Calculated properties

Pd3Mg7 in Im-3m, using the Pd3In7 cell parameters by r2SCAN → mean distance to the nearest neighbour 2.782 Å, mean distance from the Mg site to its first shell of neighbours 2.873 Å
MgHg3S2TeSe in Pm by HSE06 → theoretical smallest direct gap 0.436 eV